Simulation summary

* anatase TiO2 with 2 Bi for Ti and 1 O vacancy in 12 formula units, lowest arrangement found, stress-free, space group P1: r2SCAN+rVV10 (remark: not checked against measurements; the anatase cell is partly reconstructed) mean bond distance around Bi 2.266 Å, effective coordination number of Bi 5, mean bond distance around Ti 1.913 Å, effective coordination number of Ti 5.1